Simulation summary

According to r2SCAN+U, NbCoAcO₆ [C2] has an electron density of states mass of 14 m_e, an effective density of conduction states at 300 K of 1.4e+21 per cm³, a distance to the next conduction band of its spin of 0.10 eV, a hole mass of 4.0 m_e, a hole density of states mass of 4.2 m_e and an effective density of valence states at 300 K of 2.2e+20 per cm³.